formula  case  functional  remark  initial-state Zn 1s core-level binding energy shift relative to the Zn average in the defect-free film [eV]  initial-state Zn 1s core-level binding energy shift relative to the same atom in the defect-free structure [eV]
a-InGaZnO$_4$ obtained at a quenching rate of 3 K ps⁻¹  Zn atom (bonded to 4 O and 1 H; to 4 O without the defect; 1.85 Å from the defect) at an O vacancy holding two H (charge 0; as two H on metals; the missing O was bonded to 3 Ga; nearest metals Ga at 1.6 Å, Ga at 2.1 Å, Ga at 2.8 Å, Ga at 2.9 Å and Zn at 3.3 Å)  r2SCAN  not checked against measurements; a learned potential made the glass; includes a lasting rearrangement of the glass; with the core hole its sign may differ  -0.44  0.14